Relaxed structures from a DFT study of an O vacancy near the interface of SiO2 on Si(001) (model 3)

They can include metastable forms and reference structures, such as a clean host or a free molecule. Learned potentials proposed many of the starting structures, and made any amorphous part.

A periodic cell (H6O68Si133), relaxed in HSE06:
207
Lattice="10.8886 0 0 0 10.8886 0 0.5359 0.1607 30.0152" pbc="T T T"
O 2.855 8.191 0.201
O 8.339 2.717 0.276
Si 4.412 4.068 0.638
Si 1.322 1.235 0.713
Si 1.718 7.092 0.657
Si 3.974 9.309 0.668
Si 7.28 1.56 0.786
Si 7.477 7.371 0.794
Si 9.186 9.071 0.758
Si 9.463 3.757 0.892
Si 2.854 5.392 1.87
Si 2.857 0.026 1.998
Si 8.335 5.513 1.992
Si 0.117 8.19 1.994
Si 5.605 8.2 1.971
Si 5.682 2.745 2.063
Si 8.326 10.831 2.088
Si 0.067 2.565 2.187
Si 4.231 1.391 3.349
Si 1.489 4.077 3.316
Si 4.228 6.764 3.274
Si 6.968 4.171 3.396
Si 9.714 6.796 3.393
Si 1.457 9.576 3.358
Si 6.853 9.581 3.409
Si 9.626 1.256 3.529
Si 2.848 8.157 4.63
Si 8.281 2.747 4.742
Si 2.851 2.751 4.695
Si 0.16 5.431 4.729
Si 5.55 5.478 4.725
Si 8.276 8.185 4.689
Si 5.536 0.05 4.765
Si 0.137 10.851 4.823
Si 4.159 9.535 6.043
Si 1.48 1.402 6.08
Si 6.899 1.422 6.1
Si 4.186 4.122 6.072
Si 9.656 4.095 6.079
Si 1.499 6.833 6.051
Si 6.903 6.855 6.065
Si 9.609 9.519 6.11
Si 8.26 0.045 7.437
Si 10.995 2.745 7.445
Si 5.538 2.779 7.435
Si 2.833 5.489 7.433
Si 8.264 5.473 7.388
Si 5.528 8.214 7.422
Si 10.993 8.166 7.416
Si 2.815 10.905 7.404
Si 4.157 1.406 8.737
Si 9.61 6.824 8.75
Si 9.608 1.409 8.81
Si 1.456 4.127 8.778
Si 6.9 4.154 8.775
Si 4.168 6.868 8.804
Si 1.437 9.566 8.761
Si 6.867 9.597 8.78
Si 5.49 0.089 10.114
Si 2.824 2.759 10.108
Si 8.236 2.8 10.15
Si 5.545 5.51 10.139
Si 10.95 5.472 10.105
Si 8.242 8.202 10.075
Si 10.984 10.923 10.131
Si 2.777 8.235 10.151
Si 9.584 9.551 11.432
Si 1.464 1.414 11.469
Si 6.801 1.481 11.477
Si 4.174 4.13 11.463
Si 9.61 4.157 11.512
Si 1.383 6.837 11.462
Si 6.892 6.897 11.486
Si 4.121 9.653 11.485
Si 8.175 10.94 12.682
Si 11 2.77 12.803
Si 2.776 5.472 12.761
Si 10.874 8.16 12.823
Si 5.505 8.3 12.778
Si 2.781 0.107 12.91
Si 5.477 2.837 12.933
Si 8.247 5.545 12.863
Si 9.535 1.382 13.987
Si 4.102 6.915 14.028
Si 1.356 9.529 14.105
Si 6.844 9.694 14.131
Si 1.467 4.126 14.18
Si 4.099 1.504 14.35
Si 6.885 4.244 14.252
Si 9.523 6.892 14.321
Si 10.767 10.817 15.349
Si 8.333 2.789 15.41
Si 2.768 8.236 15.433
Si 11.005 5.481 15.52
Si 5.545 5.795 15.469
Si 5.568 0.173 15.59
Si 8.072 8.339 15.598
Si 2.928 3.048 15.744
O 0.917 0.948 16.101
Si 4.472 9.29 16.626
Si 10.006 3.756 16.733
Si 4.091 4.716 16.837
Si 1.693 6.659 16.807
Si 6.157 7.631 16.782
Si 7.229 1.347 16.856
Si 9.256 9.866 16.886
Si 0.692 2.084 17.231
O 2.211 2.666 17.221
O 8.271 0.196 17.399
O 2.897 5.71 17.388
H 9.472 4.179 18.044
H 4.001 9.604 18.004
O 6.78 2.312 18.099
O 4.908 4.181 18.139
O 0.902 7.3 18.072
O 9.884 9.137 18.213
O 11.079 1.3 18.55
Si 6.24 3.635 18.865
Si 10.514 7.807 18.903
O 7.338 4.838 18.977
O 9.387 6.637 18.981
Si 6.242 7.788 19.14
O 6.397 9.453 19.406
Si 7.944 6.23 19.633
Si 10.9 1.26 20.148
O 5.804 3.171 20.338
O 11.068 8.197 20.371
O 4.898 0.666 20.543
O 9.332 1.186 20.581
O 0.695 2.597 20.693
Si 5.836 10.244 20.729
O 0.72 10.802 20.719
O 3.298 2.676 21.044
Si 4.883 7.524 21.069
Si 4.821 2.181 21.152
O 8.195 5.97 21.222
O 3.339 7.041 21.238
O 1.8 4.855 21.343
Si 10.986 9.458 21.373
O 5.01 9.095 21.541
O 7.101 10.833 21.524
Si 1.875 3.24 21.572
Si 8.656 0.239 21.717
O 9.419 9.705 21.687
O 5.77 6.577 22.045
Si 2.545 6.003 22.196
Si 7.184 5.936 22.483
O 5.351 2.289 22.683
O 0.85 9.162 22.759
O 7.003 4.401 22.944
O 8.845 0.948 23.145
O 1.57 2.792 23.088
O 3.62 5.205 23.102
O 1.55 6.733 23.232
Si 6.166 3.246 23.704
O 7.737 6.861 23.679
H 1.911 3.285 23.838
Si 0.799 8.004 23.881
O 10.181 7.59 24.245
Si 8.17 1.089 24.596
O 7.142 2.329 24.596
O 5.16 3.976 24.735
Si 3.935 5.009 24.66
Si 8.781 7.129 24.872
O 7.384 10.609 24.974
O 1.497 8.533 25.223
O 2.62 4.3 25.3
O 4.248 6.43 25.341
O 9.373 1.4 25.619
O 8.949 5.71 25.638
O 5.653 8.662 25.753
O 8.219 8.281 25.877
H 2.911 10.533 25.857
Si 7.066 9.42 26.023
O 0.809 2.647 26.206
Si 4.683 7.547 26.428
Si 2.248 9.345 26.403
Si 2.069 3.557 26.626
Si 10.235 2.169 26.73
O 3.374 8.314 26.992
Si 9.091 5.11 27.125
O 3.235 2.631 27.236
O 9.453 3.529 27.152
O 5.453 4.082 27.455
O 1.184 9.833 27.534
O 6.992 10.12 27.488
O 5.478 6.754 27.599
O 1.699 4.702 27.69
O 5.409 1.386 27.76
O 10.272 5.98 27.827
O 10.477 1.091 27.916
O 7.707 5.332 27.913
Si 4.645 2.786 28
Si 6.123 5.382 28.163
Si 6.201 0.191 28.522
Si 11.139 10.651 28.577
Si 0.675 5.479 28.658
O 10.01 9.66 29.193
O 1.477 6.697 29.335
O 5.148 10.171 29.348
H 7.709 7.308 29.38
O 7.253 0.923 29.495
O 4.407 3.105 29.575
H 2.361 2.342 29.729
O 11.009 4.43 29.738
O 5.83 5.296 29.757
O 1.087 0.22 29.879

A periodic cell (H12O137Si266), relaxed in HSE06:
415
Lattice="10.8886 10.8886 0 -10.8886 10.8886 0 0.5359 0.1607 30.0152" pbc="T T T"
O -8.038 8.184 0.192
O 2.829 8.184 0.188
O -2.568 2.707 0.292
O -2.536 13.586 0.267
Si 1.679 7.088 0.634
Si -6.49 14.965 0.63
Si -6.916 9.302 0.655
Si 3.947 9.302 0.664
Si -9.579 12.136 0.71
Si 1.311 12.137 0.734
Si 4.427 14.982 0.658
Si 1.709 17.977 0.653
Si -3.415 7.363 0.804
Si -1.716 9.08 0.763
Si -3.608 12.436 0.767
Si 7.262 12.445 0.814
Si -3.419 18.253 0.801
Si -1.72 19.968 0.767
Si -1.454 3.769 0.881
Si -1.415 14.635 0.875
Si 2.837 5.394 1.863
Si 2.858 16.291 1.884
Si -2.566 5.508 2.015
Si -5.287 8.196 1.974
Si 0.105 8.191 1.998
Si 5.594 8.195 1.97
Si -8.035 10.912 1.984
Si 2.841 10.902 2.009
Si -5.202 13.633 2.045
Si -2.545 16.39 1.986
Si 0.112 19.082 1.992
Si -2.565 10.832 2.099
Si 8.32 10.828 2.113
Si 5.677 13.638 2.089
Si 0.067 2.59 2.175
Si 0.075 13.47 2.205
Si 1.493 4.075 3.322
Si -6.652 6.761 3.287
Si 4.227 6.753 3.274
Si -6.65 12.271 3.334
Si 1.504 14.967 3.333
Si -3.919 4.162 3.423
Si -1.171 6.786 3.4
Si -9.422 9.569 3.355
Si -4.031 9.571 3.414
Si 1.456 9.559 3.371
Si 6.85 9.564 3.422
Si 4.227 12.266 3.357
Si -3.909 15.042 3.392
Si -1.164 17.671 3.391
Si -1.251 12.141 3.534
Si 9.642 12.15 3.527
Si 2.854 8.145 4.647
Si -8.031 8.153 4.643
Si 0.168 5.423 4.741
Si -5.334 5.472 4.746
Si -2.606 8.174 4.7
Si -8.027 13.625 4.694
Si 2.858 13.627 4.713
Si 0.172 16.314 4.743
Si -5.326 16.351 4.725
Si -2.603 19.053 4.698
Si -2.595 2.736 4.761
Si 0.143 10.84 4.834
Si -5.347 10.93 4.766
Si 5.538 10.927 4.78
Si -2.597 13.623 4.754
Si 0.151 21.734 4.823
Si -1.215 4.081 6.095
Si -3.97 6.84 6.082
Si 1.513 6.813 6.066
Si -6.71 9.522 6.053
Si -1.267 9.501 6.121
Si 4.169 9.521 6.064
Si -9.387 12.271 6.088
Si -3.976 12.288 6.107
Si 1.492 12.271 6.097
Si 6.912 12.291 6.114
Si -6.683 14.988 6.074
Si -1.212 14.965 6.091
Si 4.201 14.993 6.088
Si -3.963 17.714 6.079
Si 1.519 17.707 6.065
Si -1.259 20.39 6.112
Si -2.606 5.458 7.41
Si 2.853 5.463 7.444
Si 0.12 8.147 7.432
Si -5.34 8.198 7.441
Si 5.551 8.191 7.432
Si -8.049 10.885 7.422
Si 2.827 10.892 7.436
Si 8.281 10.91 7.449
Si -5.332 13.641 7.447
Si -2.595 16.333 7.418
Si 0.127 19.038 7.431
Si 0.13 2.724 7.457
Si -2.614 10.909 7.453
Si 0.126 13.613 7.468
Si 5.557 13.651 7.455
Si 2.853 16.36 7.455
Si 1.485 4.097 8.793
Si -1.255 6.802 8.772
Si 4.199 6.835 8.809
Si 1.449 9.54 8.785
Si -3.994 9.568 8.805
Si 6.894 9.568 8.792
Si -6.7 12.263 8.759
Si -1.257 12.265 8.826
Si 4.18 12.281 8.767
Si 9.638 12.27 8.82
Si -3.958 14.994 8.794
Si 1.486 14.989 8.8
Si 6.926 15.019 8.796
Si -1.235 17.683 8.777
Si 4.199 17.732 8.825
Si 1.47 20.426 8.779
Si 2.853 2.725 10.129
Si 0.092 5.444 10.123
Si 5.574 5.466 10.147
Si -2.619 8.174 10.113
Si 8.271 8.168 10.09
Si -5.365 10.946 10.148
Si 11.018 10.895 10.145
Si 5.522 10.955 10.132
Si 0.116 16.333 10.15
Si 2.811 8.203 10.155
Si 0.104 10.891 10.166
Si -2.625 13.638 10.186
Si 2.854 13.638 10.155
Si 8.268 13.661 10.166
Si 5.579 16.376 10.17
Si 2.813 19.093 10.179
Si 9.623 9.516 11.438
Si 1.5 1.375 11.492
Si -1.244 4.122 11.53
Si 4.215 4.083 11.481
Si 1.433 6.803 11.468
Si 6.927 6.842 11.489
Si -3.954 6.857 11.529
Si -1.29 9.52 11.488
Si -6.727 9.613 11.517
Si 4.152 9.619 11.489
Si -4.043 12.306 11.534
Si 1.489 12.268 11.488
Si 6.84 12.343 11.497
Si -1.243 15.003 11.528
Si 4.216 15.011 11.517
Si 1.459 17.687 11.52
Si 8.22 10.904 12.692
Si 0.146 2.733 12.826
Si 2.815 5.426 12.774
Si 0.052 8.127 12.833
Si 5.534 8.244 12.765
Si -5.338 8.264 12.824
Si -2.707 10.867 12.801
Si 0.141 13.619 12.831
Si 0.019 19.008 12.832
Si -2.595 5.498 12.906
Si -8.067 10.952 12.936
Si 2.815 10.959 12.921
Si -2.61 16.38 12.879
Si 2.877 16.367 12.882
Si -5.373 13.68 12.963
Si 5.526 13.701 12.966
Si 4.139 6.872 14.033
Si -1.319 12.234 14.04
Si 9.577 12.228 14.01
Si 1.405 9.495 14.131
Si 6.887 9.62 14.102
Si 1.402 20.356 14.109
Si 1.522 4.075 14.201
Si 1.514 14.972 14.2
Si 4.245 17.812 14.196
Si -1.262 6.839 14.322
Si -4.044 9.584 14.272
Si -3.965 15.082 14.28
Si 6.934 15.089 14.311
Si -1.324 17.727 14.321
Si -6.728 12.329 14.38
Si 4.136 12.353 14.351
Si 10.823 10.764 15.347
Si 2.809 8.183 15.45
Si -0.048 10.805 15.392
Si 5.583 5.76 15.476
Si 5.605 10.976 15.539
Si -2.537 13.621 15.471
Si 8.373 13.611 15.459
Si 0.156 16.322 15.534
Si 2.79 19.11 15.514
Si 0.188 5.427 15.559
Si -5.161 5.786 15.642
Si -2.669 8.245 15.647
Si 8.111 8.278 15.589
Si -5.334 10.979 15.716
Si 2.985 2.991 15.759
Si 2.982 13.906 15.754
O 0.981 0.881 16.107
O 1.001 11.843 16.103
Si 4.515 9.241 16.625
Si -0.804 3.677 16.742
Si 4.141 4.672 16.845
Si 6.198 7.59 16.793
Si 7.248 12.097 16.822
Si -0.851 14.617 16.757
Si 1.731 17.483 16.833
Si 1.752 6.621 16.853
Si -6.903 9.663 16.902
Si -1.55 9.832 16.914
Si 9.318 9.789 16.864
Si -3.638 12.178 16.939
Si 4.165 15.56 16.86
Si 0.762 2.014 17.24
O 2.278 2.602 17.238
Si -4.003 7.146 17.244
Si 0.75 12.973 17.238
O 2.269 13.558 17.245
O 2.956 5.661 17.418
O -2.579 11.015 17.433
O 8.314 10.982 17.382
O 2.954 16.544 17.389
H -7.823 10.575 17.636
H 4.043 9.59 17.994
H -1.25 4.069 18.09
O 1.007 7.292 18.136
O 6.67 12.941 18.087
O -5.913 15.012 18.127
H -1.357 15.048 18.077
O 0.947 18.088 18.119
O -0.976 9.051 18.238
O -4.042 13.151 18.2
O 4.949 14.961 18.156
O -0.927 19.964 18.189
Si -5.516 8.552 18.383
O 0.225 12.184 18.546
O 0.263 1.243 18.57
Si 6.256 14.309 18.834
O -3.384 4.465 18.878
O -1.368 6.475 18.927
Si -0.326 7.728 18.926
Si -4.6 14.504 18.908
Si -0.323 18.648 18.921
O -3.507 15.713 19.008
O -1.473 17.506 19.023
Si -2.934 6.022 19.118
Si 6.25 7.767 19.15
O -4.878 9.825 19.226
O 6.37 9.434 19.418
O -6.094 7.534 19.543
Si -2.922 17.115 19.663
Si -0.005 12.155 20.138
Si 0.037 1.243 20.164
O 5.828 13.919 20.322
O 0.112 8.152 20.426
O -5.078 14.125 20.393
O 0.241 19.076 20.372
O -1.583 12.117 20.541
O 4.832 11.485 20.642
O 9.348 12.04 20.565
O 0.672 2.615 20.688
O -3.171 6.27 20.719
Si -5.234 10.428 20.692
O 0.658 10.782 20.697
O -6.189 11.725 20.655
O 0.68 13.483 20.706
Si 5.824 10.205 20.761
O -10.14 10.804 20.78
O 3.284 13.582 21.007
Si 4.874 7.476 21.062
Si -6.295 7.696 21.148
O -7.631 13.824 21.078
O 3.316 7.035 21.215
Si 4.784 13.031 21.167
Si -6.148 13.242 21.22
O -2.682 16.884 21.259
O 1.625 4.957 21.399
Si 0.002 9.464 21.368
O -3.868 10.916 21.373
O 1.766 15.758 21.376
Si 0.127 20.323 21.385
O -5.998 9.251 21.514
O 7.108 10.819 21.509
O 3.088 18.124 21.498
Si 1.781 3.342 21.595
O 5.047 9.028 21.581
O -1.57 9.745 21.64
O 9.432 9.657 21.644
Si -2.318 11.178 21.647
Si 1.867 14.135 21.571
Si 8.671 11.08 21.693
O 5.728 6.478 22.014
O -5.304 6.77 22.015
Si -3.857 6.08 22.18
Si 2.483 6.059 22.208
Si 2.408 16.907 22.313
Si -3.72 16.825 22.497
O -3.98 4.518 22.617
O 5.293 13.24 22.695
O 0.728 9.229 22.779
O -5.621 13.3 22.75
O 0.859 19.996 22.777
O -3.829 15.293 22.984
O 1.478 2.847 23.097
O 3.536 5.215 23.102
O 8.882 11.748 23.136
O -2.18 11.885 23.086
O 1.596 13.662 23.085
O 3.559 16.128 23.135
O 1.571 6.85 23.265
O -3.072 6.858 23.367
O 1.36 17.507 23.383
Si 6.209 14.271 23.551
O -3.257 17.799 23.692
H 2.007 14.105 23.832
Si -4.74 14.208 23.757
H 1.843 3.313 23.852
Si 0.746 8.075 23.902
Si 0.707 18.88 23.933
O -0.736 7.576 24.245
O -0.835 18.593 24.24
O 7.271 13.384 24.381
Si 8.155 12.042 24.536
Si -2.782 12.006 24.571
O -3.812 13.244 24.649
Si 3.885 5.071 24.659
Si -2.195 7.107 24.704
O 5.308 15.039 24.656
Si 3.966 15.921 24.67
O -5.715 15.01 24.76
O -3.57 10.636 24.94
Si -2.212 18.099 24.878
O 7.253 10.757 24.98
O 1.416 8.633 25.244
O 2.609 4.31 25.318
O 4.152 6.516 25.309
O 2.73 15.083 25.31
O 1.403 19.403 25.277
O 4.169 17.346 25.381
O -2.084 5.706 25.524
O -1.54 12.305 25.558
O 9.341 12.307 25.593
O -2.819 8.245 25.692
O -2.004 16.694 25.656
O 8.12 8.387 25.848
O -5.347 8.713 25.751
O 5.564 8.748 25.753
H -8.052 10.526 25.828
H 2.892 10.583 25.887
Si -3.902 9.427 25.961
Si 6.973 9.526 26.002
O 0.783 2.66 26.213
O 0.788 13.54 26.186
Si 4.621 7.6 26.416
Si -8.713 9.358 26.419
Si 2.205 9.404 26.425
Si -6.279 7.582 26.455
Si 2.049 3.562 26.638
Si 2.057 14.431 26.625
Si -0.696 2.194 26.707
Si -0.692 13.079 26.684
Si -1.863 5.139 27.023
O -7.587 8.34 27.031
O 3.312 8.348 27.009
O -1.493 3.559 27.079
O -1.47 14.452 27.081
Si -1.84 16.034 27.115
O -7.678 13.515 27.246
O 3.167 13.501 27.329
O -3.909 10.108 27.444
O 5.439 6.766 27.548
O 6.944 10.173 27.488
O -5.471 14.973 27.452
O 5.362 15.013 27.451
O 1.129 20.77 27.546
O -5.455 6.796 27.613
O 1.156 9.895 27.563
O 1.658 15.632 27.616
O 1.675 4.705 27.703
O -0.643 5.993 27.693
O -3.229 5.358 27.848
O -5.491 12.27 27.761
O 5.39 12.319 27.783
O -0.659 16.879 27.847
O -0.478 1.128 27.911
O -0.48 12.008 27.885
O -3.224 16.226 27.912
Si -6.262 13.668 28.003
Si 4.601 13.701 28.035
Si -4.811 16.288 28.14
Si 6.082 16.299 28.146
Si -4.686 11.065 28.5
Si 6.161 11.11 28.542
Si 0.608 5.506 28.605
Si 0.196 10.703 28.583
Si 0.654 16.367 28.638
Si 0.189 21.582 28.584
O -0.914 9.687 29.198
O 9.963 9.688 29.203
O 1.406 6.715 29.317
O -5.729 10.15 29.334
O 5.104 10.188 29.349
O 1.468 17.566 29.337
H -3.168 7.279 29.389
H -3.182 18.185 29.386
O -3.626 11.792 29.474
O 7.214 11.812 29.532
O -6.486 13.986 29.579
O 4.406 14.015 29.612
H 2.359 2.342 29.72
O 0.007 4.479 29.679
O 0.127 15.286 29.704
O -5.113 16.215 29.735
O 5.838 16.194 29.75
H 2.385 13.235 29.764
O -9.864 11.151 29.887
O 1.008 11.178 29.893
